Calculated properties

[r2SCAN+rVV10] amorphous La52Al31Zr17 oxide (remark: a learned potential made the glass): material density = 5.299 g/cm^3, elastic modulus = 91.589 GPa, average cation CN = 5.784, mean bond distance = 2.258 angstrom, formation energy relative to the pure elements = -3.578 eV atom⁻¹
[r2SCAN+rVV10] amorphous 55.2Al2O3–22.4ZrO2–17.6SiO2–4.8Ta2O5 (mol%) (remark: a learned potential made the glass): material density = 3.894 g/cm^3, elastic modulus = 140.766 GPa, average cation CN = 4.862, mean bond distance = 1.865 angstrom, formation energy relative to the pure elements = -3.229 eV atom⁻¹
[a learned potential] amorphous Mg54Al36Si10 oxide: mass density ρm = 2.865 g/cm^3, atomic density = 85.279 atoms/nm³, average cation coordination = 4.540
[r2SCAN+rVV10] amorphous Si81Ca19 oxynitride with 77% N (remark: a learned potential made the glass): material density = 2.958 g/cm^3, elastic modulus = 174.711 GPa, average cation CN = 4.450, mean bond distance = 1.943 angstrom, formation energy relative to the pure elements = -1.582 eV atom⁻¹